crystal; case; functional; remark; result
In-Ga-Zn oxide (amorphous, 1:2:1 metal atomic ratio); "In atom (neighbours O at 2.07, 2.07, 2.13, 2.22, 2.40 and 2.47 Å; nearest metal Ga at 3.11 Å; 4.64 Å from the defect) at an O vacancy (charge +1; the missing O was bonded to 1 In and 2 Ga; nearest metals Ga at 1.6 Å, Ga at 2.8 Å, In at 2.8 Å, In at 2.9 Å and Zn at 3.2 Å)"; r2SCAN; "not checked against measurements; a learned potential made the glass; this method's Ga and In couplings were 30 to 70% too small in two measured radicals; the isotropic part lacks core polarization; this form is never the stable one in HSE06"; "¹¹⁵In Fermi contact hyperfine coupling 148 MHz; principal ¹¹⁵In hyperfine coupling constant of least magnitude 147 MHz; intermediate-magnitude principal value of the ¹¹⁵In hyperfine tensor 148 MHz; ¹¹⁵In A-tensor principal value (largest by absolute value) 150 MHz"
reaction GaH₃(NH₃)(g) → GaH₂(NH₃)(g) + H(g); -; PBE0-D3(BJ)//ωB97X-D3(BJ); not checked against measurements; bond cleavage energy at 0 K 3.41 eV
the (30-34)[1-210] symmetric tilt grain boundary in hcp Os; -; PBEsol + Landauer transport; the same calculation in r2SCAN missed its lab check; "RA product 0.604 fΩ m²; mean electron reflectance 45.8 %; Landauer G/A 0.7580 ×10¹⁵ S/m²"
a-InGaZnO₄ at a low density of 4.75 g/cm³; "Zn atom (bonded to 4 O; 3.52 Å from the defect) at an O vacancy (charge +2; the missing O was bonded to 1 In and 2 Ga; nearest metals In at 2.5 Å, Ga at 2.6 Å, Ga at 2.8 Å, Zn at 3.3 Å and Zn at 3.3 Å)"; r2SCAN; "not checked against measurements; a learned potential made the glass; without the cell's charged background, about 0.2 eV higher per unit of positive charge; with the core hole its sign may differ"; "initial-state Zn 1s core-level binding energy shift relative to the Zn average in the defect-free film 0.22 eV; initial-state contribution to the Zn 1s binding energy shift, referenced to the same atom with no defect present 0.01 eV"
SiO₂/Si₀.₇₅Ge₀.₂₅(001) strained to Si; Si dangling bond (backed by two Si and one Ge, a model of the Pb1 centre) near the interface, 1.0 Å into the Si0.75Ge0.25 from interface 1, total charge 0, reaction: Si-H + H2O → Si-OH + H2; RPBE; "one path at one site in one model; not checked against measurements"; "E_rel of the initial state (ref. charge-neutral passivated site alone and free H₂O) 0.49 eV; E(TS) w.r.t. isolated passivated site (q = 0) + gas-phase H₂O 2.46 eV"
clean AlN(000-1)-2×2 with Al adatoms; "reaction H2O(g) → OH* + H* (dissociative adsorption; OH goes to the Al adatom and H to the N rest atom) at an adatom and the nearest rest atom (bare Al and bare N), 1.00 nm² cell"; HSE06-D3(BJ)//r2SCAN+rVV10; r2SCAN+rVV10 missed its lab check on barriers; "surface reaction barrier from the adsorbed reactant, E_act 0.06 eV; apparent barrier referenced to separated reactants -1.43 eV; energy barrier of the reverse step 2.37 eV; max(E_j − E_i) over all states i and later states j of the reaction path 0.06 eV"
hydroxylated monoclinic ZrO₂(001) surface (7.5 bridging OH/nm²); "surface O atom (bonded to H and 2 Zr; donating an H bond to O; 0.7 Å below the surface's top heavy atom; one of 4 alike)"; HSE06 ΔSCF on r2SCAN+rVV10 geometries; its lab check passed, but had no case like this; "O 1s binding energy (referenced to the vacuum level, calibrated to one measured line) 536.43 eV; ΔBE(O 1s) vs. the substrate peak 1.38 eV"
attack of OH⁻ in water that breaks the Si-Si bond of Si(OSiH₃)(SiH₃)₂-SiH₃ (a model cluster for native-oxide-covered silicon); 3 further explicit waters, etchant at 1 mol/L, associative path; r2SCAN-D4/SMD//B3LYP-D4; "this method missed its lab check; the change with temperature is unreliable; rough, as its top isn't a saddle"; base-10 logarithm of the per-bond Eyring rate in s⁻¹ at 80 °C and an etchant concentration of 1 mol L⁻¹ 5.9
Er/F co-substituted rutile TiO₂ (1 Ti-site Er and 1 O-site F per 8 f.u.); lowest arrangement found, stress-free, space group Cm, the ideal rutile cell's axes a ≤ b, single domain at 0 K and fixed strain; PBEsol; "the same calculation in r2SCAN+rVV10 missed its lab check; undoped rutile TiO2 comes out much too soft"; "lowest principal value of the static dielectric constant κ 42.3; intermediate principal static dielectric constant 76.0; maximum principal static relative permittivity 106"
gas-phase dissociative ionization e⁻ + AlH2(NMe2) → AlH(NMe2) + H⁺ + 2 e⁻; -; CCSD(T)//ωB97X-D3(BJ); not checked against measurements; thermochemical onset at 0 K 17.25 eV
Pd adatom on free-standing monolayer 2H-MoSe₂; -; r2SCAN+rVV10; "the carrier is lower when delocalised; such values missed their lab check"; "(0/1-) level relative to the valence band maximum 2.27 eV; (0/1-) level's depth below the conduction band minimum -0.70 eV; CTL (0/-1) w.r.t. vacuum -3.31 eV"
bare TiN(100); "reaction MoCl5 → MoCl4* + Cl* at a full inhibitor layer of thiophene (bound by thiophene → C4H3S* + ½ H2; 3.9 per nm²), 1.78 nm² cell, gas at 10 Pa"; transition-state theory on optB88-vdW//r2SCAN+rVV10; "not checked against measurements; no saddle was found; the product can fall back, so it assumes a further step that takes 1 s; the products lie above the transition state; with estimated vibrations"; "log10 of the net rate per site in s⁻¹ at 250 °C, ignoring competing reactions -7.5; log10 of the net rate per site in s⁻¹ at 400 °C, ignoring competing reactions -5.8; log10 of the net rate per site in s⁻¹ at 550 °C, ignoring competing reactions -5.4"